DFT results

* gas-phase dissociative electron attachment e⁻ + P(OEt)3 → P(OEt)2⁻ + OEt: r2SCAN-D4//ωB97X-D3(BJ) (remark: not checked against measurements; a structure keeps a stray imaginary mode) thermochemical threshold energy at 0 K 3.16 eV